Calculated properties

## LaCu2Ge2 (I4/mmm, tetragonal)
r²SCAN results
elastic modulus c11: 184 GPa
elastic modulus c12: 47.6 GPa
elastic modulus c13: 75.8 GPa
elastic modulus c33: 150 GPa
elastic modulus c44: 65.1 GPa
elastic modulus c66: 52.9 GPa

## Sc3P2S (P-3m1, trigonal)
r²SCAN results
elastic modulus c11: 194 GPa
elastic modulus c12: 50.9 GPa
elastic modulus c13: 60.8 GPa
elastic modulus c33: 179 GPa
elastic modulus c44: 83.5 GPa
elastic modulus c14: 16.3 GPa

## ZnGa2Se3S (P1, triclinic)
r²SCAN results
elastic modulus c45: -0.2 GPa
elastic modulus c46: 0.1 GPa
elastic modulus c56: 0.4 GPa

## strontium manganese diphosphate (P2_1/c, monoclinic)
r2SCAN+U results
elastic modulus c46: 6.6 GPa

## C14H6AgN7O3 (Cm, monoclinic)
r2SCAN+rVV10 results
elastic modulus c46: 1.2 GPa

## CuNiO2 (C2/m, monoclinic)
r2SCAN+U results
elastic modulus c44: 107 GPa
elastic modulus c55: 35.4 GPa
elastic modulus c66: 62.4 GPa
elastic modulus c15: -14.6 GPa
elastic modulus c25: -14.2 GPa
elastic modulus c35: -46.2 GPa

## Ti2Ir6B (Fm-3m, cubic)
r²SCAN results
elastic modulus c11: 527 GPa
elastic modulus c12: 200 GPa
elastic modulus c44: 171 GPa

## SnGe4Se5 (C2/m, monoclinic)
r²SCAN results
elastic modulus c44: 36.6 GPa
elastic modulus c55: 47.5 GPa
elastic modulus c66: 66.7 GPa
elastic modulus c15: -10.4 GPa
elastic modulus c25: -19.1 GPa
elastic modulus c35: 25.2 GPa